| formula | symmetry | case | functional | remark | result |
|---|---|---|---|---|---|
| PdCo₂Ti₂ | P4/mbm, no. 127 | (100)-oriented surface, 6.7 Å thick | r2SCAN | - | mean NN distance 2.435 Å; slab thickness between the outermost nuclei 5.202 Å; shortest interatomic distance 2.336 Å |
| FeMn₂V₃ | P4/mmm, no. 123 | - | PBEsol | - | K_0 259 GPa |
| Ga₄In₂Te₅Se | Cm, no. 8 | atomically thin sheet, layer number N = 1 | HSE06+D3(BJ) | - | calculated band gap 2.1 eV |
| CoMnGe | P6̄2m, no. 189 | - | MACE-MPA-0 (machine-learned potential) | - | formation energy -0.2 eV per atom |
| Ni₂CaSr₇S₁₂ | R32, no. 155 | - | PET-OMat-S (machine-learned potential) | - | transverse wave speed c_T in a polycrystalline solid 2.606 km s⁻¹; θ_D from the mean sound velocity 301.5 K |
| ZnMn₂C | P6₃/mmc, no. 194 | (101̄0)-oriented surface, 7.3 Å thick | PBEsol | doubtful | spin polarization P close to the Fermi level -2.92 % |
| Hf₄MgN₅ | I4/m, no. 87 | - | PBEsol | - | softest optical mode frequency at q = 0 (negative if unstable) 136.2 cm^-1 |
| TaNbC | Pmc21 | - | HSE06 | - | mean density of states in a window of roughly ±0.4 eV centred on E_F 0.189 states/eV per atom; modulus of rigidity (Hill average) 156.3 GPa; Hill Young's modulus E_H 392.2 GPa; largest normal-mode wavenumber at the simulation cell's Brillouin-zone center 707.9 cm^-1; energy relative to the composition-weighted average of Nb₂C and Ta₂C in their Pnma forms -2.883 meV per atom; Poisson's ratio (Hill) 0.255 |
| Ag₂LiCsBr₄ | I222, no. 23 | - | EV93 | - | average high-frequency dielectric constant 3.001; polarization-averaged long-wavelength refractive index 1.732 |
| Cu₂Ag₅ | C2/m, no. 12 | neutral Cu vacancy defect (v_Cu), 35-atom simulation cell | r2SCAN | - | average outward movement of the atoms coordinating the defect site -0.042 Å; maximum host-atom displacement Δr_max 0.129 Å |
| Cd₂K₂F₂BrCl₃ | Pm, no. 6 | - | PBEsol+D3 | doubtful: it includes the strain energy of another functional's geometry | formation energy -1.9 eV per atom |
| Sn₅Pt₂ | - | (101̄1) slab, thickness ≈ 8 Å, Ga substituted for the outermost Sn | HSE06 | doubtful | work function φ 4.2 eV |